DFT results

H$_2$CuSe$_2$O$_6$ in P2$_1$/c, Bi replacing Cu (Bi$_{\mathrm{Cu}}$), substituted fraction x = 1/4 / DFT-r2SCAN (remark: not the ground state) / substitution energy 0.24 eV
TlCrF$_6$ in R$\bar{3}$, neutral Xe interstitial (Xe$_{\mathrm{i}}$), periodic cell with 32 atoms / TASK / total spin moment m$_s$ of the cell 12 μ_B / max. atomic spin moment m$_s$ 3.007 μ_B
Zn2SeTe in I-42d, (110) surface, 10.4 Å film / DFT-r2SCAN / specific surface energy 0.36 J/m²
Hf5ZrC3N3 in Amm2 / SCAN (remark: doubtful: it includes the strain energy of another functional's geometry) / ΔH$_f$ -1.60 eV atom⁻¹
La3ScO6 in R-3, neutral O vacancy (next to 1 Sc), 40-atom cell, from the pure elements / DFT-HSE06 (remark: doubtful: it includes the strain energy of another functional's geometry) / E$_f$ 6.70 eV
Pt$_2$SnBi in P$\bar{6}$m2, neutral Bi antisite on the Pt site (Bi$_{\mathrm{Pt}}$), periodic cell with 32 atoms / DFT-HSE06 / D(E) averaged from about 0.4 eV below to about 0.4 eV above E$_F$ 0.357 states/eV per atom
Ca$_3$MgO$_4$ in Pmmm, Li replacing Mg (Li$_{\mathrm{Mg}}$), substituted fraction x = 1/4 / DFT (LDA) (remark: doubtful) / total spin moment m$_s$ of the cell 0.278 μ_B / max. atomic spin moment m$_s$ 0.029 μ_B
ScAgTe$_2$ in P$\bar{4}$2$_1$m, (001) facet, 9.1-Å-thick slab / r2SCAN+D3(BJ) / specific surface energy 0.48 J/m²
PdPS in Pbcn, 2D slab, layer count 1 / DFT (LDA) / electron affinity 4.78 eV
Ba2Cu3O5 in Cmmm / DFT-r2SCAN / lattice parameter a 3.980 Å / b-axis lattice constant 19.45 Å / c-axis length 3.858 Å
Ca$_4$Rh$_4$In$_{15}$Sn in Amm2 / HSE12s / D(E) averaged from about 0.4 eV below to about 0.4 eV above E$_F$ 0.194 states/eV per atom
ordered Cd$_{0.25}$Zn$_{0.75}$S$_{0.75}$Se$_{0.25}$ in P3m1, neutral S vacancy (V$_{\mathrm{S}}$) (next to 3 Cd and 1 Zn), periodic cell with 32 atoms / DFT-r2SCAN / calculated largest spacing between adjacent energy levels near the Fermi level 1.904 eV / calculated E$_{LUMO}$ − E$_{HOMO}$ 1.904 eV
Y$_3$NiSn$_5$ in P31m, Al replacing Sn (Al$_{\mathrm{Sn}}$) (9-fold site), substituted fraction x = 1/15 / DFT-r2SCAN / lattice parameter a 7.674 Å / c-axis length 4.242 Å / mean dopant–neighbour distance over the 9 closest atoms 3.065 Å / relative change in volume per atom -1.581 %
Hf$_6$CO$_2$ in P$\bar{3}$1m / SevenNet-0 (machine-learned potential) / VRH shear modulus G 41.66 GPa / aggregate Young's modulus Y (VRH) 115.5 GPa / elastic constant C$_{11}$ 236.0 GPa / elastic constant C$_{12}$ 152.1 GPa / elastic constant C$_{13}$ 138.1 GPa / elastic constant C$_{33}$ 207.8 GPa
Sr₂ScRuO₆ in #12, neutral Sc_Sr, 30-atom cell / r2SCAN+D3(BJ) (remark: not the ground state) / total spin moment m$_s$ of the cell 8 μ_B / max. atomic spin moment m$_s$ 1.585 μ_B
ScMoB$_2$ in Amm2, neutral Sc antisite on the Mo site (Sc$_{\mathrm{Mo}}$), periodic cell with 28 atoms / DFT-HSE06 / D(E) averaged from about 0.4 eV below to about 0.4 eV above E$_F$ 0.254 states/eV per atom
LaNiO$_6$I in P312 / DFT (LDA) / max. atomic spin moment m$_s$ 1.514 μ_B
cubic SrTiO$_3$, Ba replacing Sr (Ba$_{\mathrm{Sr}}$), substituted fraction x = 1/8 / GW (G0W0@PBE) / calculated largest spacing between adjacent energy levels near the Fermi level 2.835 eV / calculated E$_{LUMO}$ − E$_{HOMO}$ 2.835 eV; vs measured: undoped SrTiO3 (cubic perovskite, Pm-3m): band gap = 3.2 eV
La$_2$Se$_3$ in R$\bar{3}$c, P replacing Se (P$_{\mathrm{Se}}$), x_P = 8.33% / DFT-PBEsol / total spin moment m$_s$ of the cell 1.001 μ_B / max. atomic spin moment m$_s$ 0.277 μ_B
Fe$_3$CoNi in P4mm, (110) facet, 6.9-Å-thick slab / DFT-HSE06 / D(E) averaged from about 0.2 eV below to about 0.2 eV above E$_F$ 0.307 states/eV per atom / spin polarization near the Fermi level -43.06 % / max. atomic spin moment m$_s$ 3.330 μ_B
Rh2CoSn in I4/mmm, (100) surface, 4.0 Å film / DFT-PBEsol / spin polarization near the Fermi level -50.25 % / max. atomic spin moment m$_s$ 1.853 μ_B
Al5N3O3 in Pmm2, neutral O interstitial, 44-atom cell / DFT-HSE06 / calculated largest spacing between adjacent energy levels near the Fermi level 4.957 eV / calculated E$_{LUMO}$ − E$_{HOMO}$ 4.957 eV
ScIrSn in P4/nmm / DFT-r2SCAN / D(E) averaged from about 0.4 eV below to about 0.4 eV above E$_F$ 0.330 states/eV per atom
FeCo$_4$PtNi$_6$ in Immm / DFT-r2SCAN / ΔH$_f$ -0.06 eV atom⁻¹
MnCo2Ga3 in P4/mmm / DFT-PBEsol / lattice parameter a 2.773 Å / c-axis length 9.259 Å / mass per unit volume 8.905 g/cm³ / mean nearest-neighbour distance 2.477 Å / shortest nearest-neighbor distance 2.453 Å
Ba$_3$SiO$_5$ in I4/mcm / DFT-HSE06 / calculated largest spacing between adjacent energy levels near the Fermi level 5.014 eV / calculated E$_{LUMO}$ − E$_{HOMO}$ 5.014 eV
TaVSi in P4/nmm, (100) facet, 15.8-Å-thick slab / MS0 (remark: doubtful: it includes the strain energy of another functional's geometry) / specific surface energy 2.94 J/m²
NiNbO$_4$ in C2/m, (001) facet, 6.1-Å-thick slab / DFT-PBEsol / specific surface energy 0.86 J/m²
Pt$_8$PdCu$_2$ in C2/m / DFT-PBEsol / B$_0$ 260 GPa
PtBr$_2$I$_2$ in P$\bar{1}$ / r2SCAN+D3(BJ) / lattice parameter a 6.769 Å / b-axis lattice constant 7.231 Å / c-axis length 7.231 Å
Ti$_3$Fe$_5$RuSiGe$_2$ in Cm / DFT-HSE06 / mass per unit volume 8.138 g/cm³ / mean nearest-neighbour distance 2.441 Å / lattice parameter a 13.46 Å / b-axis lattice constant 4.063 Å / c-axis length 5.753 Å / cell angle beta (conventional cell) 115.2 degrees
Zn$_2$Mo$_3$O$_8$ in P6$_3$mc, Ta replacing Mo (Ta$_{\mathrm{Mo}}$), substituted fraction x = 1/6 / DFT-PBEsol (remark: doubtful: this method may have relaxed the cell to another structure than the given one) / lattice parameter a 5.797 Å / c-axis length 10.35 Å / mean dopant–neighbour distance over the 6 closest atoms 2.027 Å / relative change in volume per atom 0.729 %